First-principles data

Formula  Space group  Case  Method  avg. 1NN radial relaxation around the defect (+ outward, − inward) [Å]  Maximum host-atom displacement Δr_max [Å]
lanthanum yttrium oxide LaY3O6  P3m1  neutral La-on-Y antisite defect (La(Y)) (site 3 of 3), supercell size: 30 atoms  r2SCAN  0.072  0.108
WMo3 intermetallic  P4/mmm  neutral Mo-site vacancy (V(Mo)) (next to 4 Mo and 4 W), supercell size: 32 atoms  PBEsol  -0.017  0.028